{"compound": "the gas-phase ion-pair formation e⁻ + WBr6 → WBr5⁺ + Br⁻ + e⁻", "method": "r2SCAN-D4//ωB97X-D3(BJ)", "remark": "not checked against measurements", "0 K thermochemical threshold energy [eV]": 6.39}
{"compound": "O⁻ + OsCl⁺ ion-pair channel of gas-phase OsOCl under electron impact", "method": "B2GP-PLYP-D3(BJ)//ωB97X-D3(BJ)", "remark": "not checked against measurements", "0 K thermochemical threshold energy [eV]": 13.48}